Simulation summary

| formula | symmetry | system | functional | remark | result |
|---|---|---|---|---|---|
| Al(111) with 0.9 I per nm² on its terrace | - | etch step *AlI2 + *I → AlI3(g) (the Al is an adatom, and takes I from the terrace), 1.10 nm² cell | RPBE//r2SCAN+rVV10 | not checked against measurements | reaction energy including product desorption 0.51 eV; ΔE_r for forming the adsorbed products, before they desorb -0.16 eV; ΔE_des of the gaseous product 0.66 eV |
| monoclinic zirconia | P2_1/c, No. 14 | Sn dopant on a Zr site, neutral defects, 1 × 10²⁰ cm⁻³, directionally averaged | r2SCAN + T-matrix and Boltzmann transport | this method missed its lab check; the host's anharmonic force constants fit less well than usual | κ_L at 200 K 15.0 W/m-K; κ_L at 400 K 7.49 W/m-K; κ_L at 600 K 5.24 W/m-K |
| indium gallium oxide (amorphous, 3 In per 1 Ga) | - | O atom (bonded to 1 In and 2 Ga at 1.87 to 2.10 Å), defect-free, melt-quenched sample 2 | r2SCAN with semicore states | such values missed their lab check; a learned potential made the glass | C_Q (e²qQ/h) of ¹⁷O 5.90 MHz |
| interstitial F at the coincidence interface of tetragonal MoSi2(110) with N-terminated TiN(111) | - | areal solute density 1/0.71 nm⁻², commensurate 4:9 surface cells, θ = 0.1°, ε(TiN) = 0.9%, 0.6% | PBEsol | not checked against measurements; an idealized interface, with no sites tried inside the TiN | lowest segregation energy relative to an interstitial site in bulk MoSi2 (negative = favored) -5.28 eV |
| gas-phase reaction MoI3 → MoI2 + I | - | - | a collision-limit estimate on ωB97M-V//PBE0-D3(BJ) | not checked against measurements | log₁₀ of the upper-bound high-pressure-limit rate coefficient in s⁻¹ at 200 °C -8.3; log₁₀ of the upper-bound high-pressure-limit rate coefficient in s⁻¹ at 300 °C -3.9; log₁₀ of the upper-bound high-pressure-limit rate coefficient in s⁻¹ at 400 °C -0.8 |
| amorphous InGaZnO4 quenched at 3 K/ps | - | Zn atom (bonded to 4 O at 1.97 to 1.99 Å), defect-free, melt-quenched sample 8 | r²SCAN | such values missed their lab check; a learned potential made the glass | nuclear quadrupole coupling constant C_Q of ⁶⁷Zn -16.7 MHz; η (EFG) 0.47 |
| Hf5NiSb3 | P63/mcm | r2SCAN structure | HSE06 | - | average Fermi velocity 4.62 ×10⁵ m/s |
| Al(CH3CH(CH2)CH3)3I adsorbed on Al-terminated θ-CuAl2(001) | - | - | RPBE//rev-vdW-DF2 | the same calculation in rev-vdW-DF2 missed its lab check | formation energy taking Al(s), CH4(g), HI(g) and H2(g) as the reference states 8.58 eV |
| gaseous Mo(CH3CH(CH3)O)Cl4 | - | - | ωB97M-V//ωB97X-D3(BJ) | - | GS spin multiplicity 2 |
| SiO2/Si(001) (model 3) | - | added F atom (bonded to 1 Si at 1.58 Å; 4.1 Å into the amorphous SiO2 from the interface) at a Si dangling bond (backed by three O) with added F (charge 0; 3.9 Å into the amorphous SiO2 from the interface) in a stack | PBEsol ΔSCF on HSE06 geometries | atoms' shifts narrowly missed their lab check; one small model of the interface | E_B(F 1s) relative to the Si VBM, calibrated with one experimental line 686.82 eV |
| H loss from SiH4* to give SiH3* and H* on the Si-terminated (210) facet of TiSi (axis convention b < c < a) | - | - | harmonic transition-state theory on r2SCAN+rVV10//rev-vdW-DF2 | the same calculation in rev-vdW-DF2 missed its lab check on barriers | log10 k_fwd (s⁻¹) at 200 °C 10.7; log10 k_fwd (s⁻¹) at 300 °C 11.2; log10 k_fwd (s⁻¹) at 400 °C 11.5; 300 °C reverse rate constant per site at unit coverages, log10(k/s⁻¹) 10.0; log10 of the reactive uptake coefficient per gas-surface collision at T = 300 °C 0.0 |
| SiMe3(NHSiMe3) adsorbed on bare anatase TiO2(101) | - | undissociated, 0.52 molecules/nm² | ωB97M-V//r2SCAN+rVV10 | not checked against measurements | adsorption energy, negative when adsorption is favourable -1.19 eV |
| ZrN | Fm-3m | Cl migration by the interstitial mechanism, at rest Cl takes a site of N and pushes that atom out, under 1 bar of Cl2, as if the solution stayed dilute and no compound formed | r2SCAN+rVV10 + harmonic transition-state theory on rescaled r2SCAN geometries and vibrations | not checked against measurements; the small cell strains the interstitial, raising its energy; the small cell strains the saddle, raising its energy | log10 P (permeability in atoms/m/s, T = 100 °C) -98.3; log10 P (permeability in atoms/m/s, T = 400 °C) -46.7; log10 P (permeability in atoms/m/s, T = 800 °C) -22.7 |
| B_i (intralayer) in free-standing monolayer 2H-MoTe2 | - | - | HSE06 | such sites, shapes and spins missed their lab check | μ_spin, net, at charge -1 0.0 Bohr magnetons; d(B–Mo) to the nearest neighbour at q = -1 2.25 Å; B Bader charge, charge state -1 -0.25 e |
| neutral loss of N2 on electron ionization of gaseous Ni(CO)2(N2) (products: Ni(CO)2⁺ + N2 + 2 e⁻) | - | - | ωB97M-V//ωB97X-D3(BJ) | not checked against measurements; far from the other functionals; the double hybrid and the other functionals disagree | thermochemical threshold E_th(0 K) 7.73 eV |
| B20 CoSi | P213 | Al on Co's site | PBEsol | not checked against measurements | minimum principal component of the elastic dipole tensor (positive = expansive) 9.1 eV; middle principal value of the elastic dipole tensor P_ij (positive = expands the crystal) 9.1 eV; maximum eigenvalue of the elastic dipole tensor P_ij (positive = expansive) 13.0 eV |
| BaMg2Sn2 | P4/nmm, No. 129 | r²SCAN geometry | r²SCAN | - | specific Sharvin conductance, (001) plane 0.0308 ×10¹⁵ S/m²; specific Sharvin conductance, (100) plane 0.195 ×10¹⁵ S/m²; specific Sharvin conductance, (110) plane 0.184 ×10¹⁵ S/m²; specific Sharvin conductance, (101) plane 0.191 ×10¹⁵ S/m²; specific Sharvin conductance, (111) plane 0.182 ×10¹⁵ S/m² |
| clean W(110) | - | MoCl5 adsorbed on a full inhibitor layer of pentanenitrile (bound by BuCN → C5H8N* + ½ H2; 2.7 per nm²), less one molecule per cell,, 1.48 nm² periodic slab model | r2SCAN+rVV10 | not checked against measurements | molecular E_ads, negative for exothermic adsorption -4.79 eV |
| gas-phase dissociative ionization e⁻ + OSiMe3 → SiMe3 + O⁺ + 2 e⁻ | - | parent molecule: trimethylsiloxyl radical | B2GP-PLYP-D3(BJ)//ωB97X-D3(BJ) | not checked against measurements | thermochemical threshold E_th(0 K) 18.50 eV |
| pristine TiN (100) facet | - | F atom (bonded to Ti of the surface) of the adsorbed product of the step MoF6 → MoF5* + F*, adsorbed at an areal density of 0.86/nm² | RPBE ΔSCF on r2SCAN+rVV10 geometries | its lab check passed, but had no case like this; the program warned about the relaxation's electronic state; may be in another magnetic state; the product may have lower forms | F 1s BE (vs. E_F, one-point calibration to experiment) 683.46 eV |
| AlN | P63mc | ordered alloy with Cd on 1 of 8 Al sites, wurtzite structure, neutral Al7CdN8 cell of symmetry P3m1, in shear on (10-10) along [-12-10], other stresses relaxed | r²SCAN | - | strain energy at 1.4% shear strain 0.5 meV per atom; strain energy at 3.5% shear strain 3.4 meV per atom; strain energy at 7% shear strain 14.2 meV per atom; strain energy at 10.5% shear strain 32.7 meV per atom; strain energy at 14% shear strain 58.4 meV per atom; strain energy at 17.5% shear strain 90.3 meV per atom |
| 2×1-reconstructed clean Si(001) surface at +1.5% biaxial in-plane strain | - | reaction SiH3CH3(g) → SiH2CH3* + H* (dissociative adsorption) at the two atoms of one dimer (bare Si and bare Si), 2.44 nm² simulation cell | transition-state theory on r2SCAN+rVV10 | this method missed its lab check on barriers | log10 of the gas-surface reaction rate in s⁻¹ per free site at a reactant gas pressure of 1 Torr and 400 °C 3.9; log10 of the gas-surface reaction rate in s⁻¹ per free site at a reactant gas pressure of 1 Torr and 600 °C 3.5; log10 of the gas-surface reaction rate in s⁻¹ per free site at a reactant gas pressure of 1 Torr and 800 °C 3.2; log10 of the gas-surface reaction rate in s⁻¹ per free site at a reactant gas pressure of 1 Torr and 1000 °C 3.1; log10(k/s⁻¹) from the adsorbed state at 400 °C 10.4; log10(k/s⁻¹) from the adsorbed state at 600 °C 10.8 |
| pyridine adsorbed on hydroxylated wurtzite ZnO(0001), with 5.6 bridging OH per nm² | - | undissociated, 0.92 molecules/nm² | rev-vdW-DF2//r2SCAN+rVV10 | not checked against measurements; the slab has an unscreened polarization field; a bond of the surface opens | adsorption energy, negative when adsorption is favourable -0.72 eV |
| second transition state in the aqueous cleavage of the Si-O bond of SiH2(OSiH3)-OSiH3 (a cluster model of hydrogen silsesquioxane) by water (helped by H3PO4) | - | 3 further explicit waters, etchant at 1 mol/L, associative path; at this point: Si-O breaks and H transfer | ωB97M-V/SMD//B3LYP-D4 | - | Wiberg bond order (WBO) of the silicon–oxygen bond to the leaving group 0.38; intrinsic atomic orbital partial charge on the central silicon atom 1.33 e; net atomic charge of the leaving O from IAO population analysis -0.91 e |
| hydroxylated monoclinic HfO2(-111) surface (2.3 terminal OH/nm², 2.3 bridging OH/nm²) | - | C atom (bonded to 3 H and C) of intact adsorbed Si(nPr)(OMe)3, adsorbed at an areal density of 0.76/nm² | r2SCAN ΔSCF on r2SCAN+rVV10 geometries | its lab check passed, but had no case like this | C 1s XPS peak position on a binding-energy scale zeroed at the adsorbate-free surface's vacuum level and calibrated with one measured line 289.80 eV |
| niobium trialuminide (NbAl3) | I4/mmm, No. 139 | oxygen trapped by the aluminum vacancy, energetically preferred site on the Al sublattice | r2SCAN+rVV10 on rescaled r2SCAN geometries | not checked against measurements; includes the vacancy's move to another kind of site | base-10 logarithm of the number of vacancies per host atom needed to bind half of the oxygen atoms at 100 °C -9.1; base-10 logarithm of the number of vacancies per host atom needed to bind half of the oxygen atoms at 400 °C -5.4; base-10 logarithm of the number of vacancies per host atom needed to bind half of the oxygen atoms at 800 °C -3.7 |
| LaPtGa | Pnma, No. 62 | structure optimized with r2SCAN, axes chosen so that c > a > b | r2SCAN + Boltzmann transport with a constant mean free path | not checked against measurements | transverse ordinary magnetoresistance Δρ/ρ_0 (three-axis mean, B × mean free path = 100 T·nm) 3.2 %; transverse ordinary magnetoresistance Δρ/ρ_0 (three-axis mean, B × mean free path = 1000 T·nm) 73 %; longitudinal orbital magnetoresistance Δρ/ρ at Bℓ = 100 T nm, averaged over three axes 1.9 %; longitudinal orbital magnetoresistance Δρ/ρ at Bℓ = 1000 T nm, averaged over three axes 31 % |
| In2O3 in the amorphous phase | - | O atom (bonded to 4 In; 2.92 Å from the defect) at interstitial H (charge -1; as H on metal; nearest metals In at 1.9 Å, In at 2.0 Å, In at 2.9 Å, In at 3.0 Å and In at 3.2 Å) | r²SCAN | such values missed their lab check; a learned potential made the glass; usually not the lowest form at this charge | C_Q (e²qQ/h) of ¹⁷O -1.90 MHz; η (EFG) 0.73 |
| cluster of 6 Sn atoms on α-cristobalite SiO2(101) with 4.9 surface F per nm² | - | adsorption only, no surface reaction | rev-vdW-DF2 | the same calculation in r2SCAN+rVV10 missed its lab check; the flat form isn't level | energy of the heaped or upright form less the flat-lying form -1.44 eV |
| gas-phase reaction Mn(tfac)2 → Mn(tfac) + tfac | - | tfac: trifluoroacetylacetonato | a collision-limit estimate on PBE0-D3(BJ) | not checked against measurements | log₁₀ of the upper-bound high-pressure-limit rate coefficient in s⁻¹ at 200 °C -28.5; log₁₀ of the upper-bound high-pressure-limit rate coefficient in s⁻¹ at 300 °C -19.9; log₁₀ of the upper-bound high-pressure-limit rate coefficient in s⁻¹ at 400 °C -13.9 |
| gaseous Hf(MeCp)(NMe2)2 | - | name: bis(dimethylamido)(methylcyclopentadienyl)hafnium | ωB97M-V//ωB97X-D3(BJ) | - | contribution of hafnium 5d atomic orbitals to the molecular orbital that loses an electron on vertical ionization 65 %; contribution of hafnium 6s atomic orbitals to the molecular orbital that loses an electron on vertical ionization 23 %; contribution of carbon 2p atomic orbitals to the molecular orbital that loses an electron on vertical ionization 6 %; hole-orbital RMS radius (vertical ionisation) 1.8 Å |
| bare Mo(110) | - | ordered monolayer of the sulfonic acid C18H38O3S (R-SO3H → RSO3* + ½ H2, R = octadecyl) | rev-vdW-DF2 | this kind of calculation missed its lab check | optimal packing density among 3.58, 4.09 and 4.77 (lowest energy per molecule) 4.77 molecules/nm² |